formula & system & method & remark & log10 of the Pt(111)/SiO$_{2}$ uptake rate ratio at 150 °C & log10 of the Pt(111)/SiO$_{2}$ uptake rate ratio at 250 °C & log10 of the Pt(111)/SiO$_{2}$ uptake rate ratio at 350 °C \\
\hline
bare platinum(111) versus amorphous SiO$_{2}$, OH coverage 4.1 nm⁻² & initial uptake of methoxo(methyl)bis(methylcyclopentadienyl)hafnium with no inhibitor, gas-phase precursor at a pressure of 10 Pa & transition-state theory on rev-vdW-DF2//r2SCAN+rVV10 (no better than guessing on published processes) & this method missed its lab check on sticking probabilities; first steps on ideal surfaces, not a film's selectivity; one patch of a glass that a learned potential made; the reference surface relaxed to a lower form; the slab has a lower form; this approach missed its lab check on selectivity; uptake on Pt(111) may be too high & 0.1 & 0.9 & 1.9 \\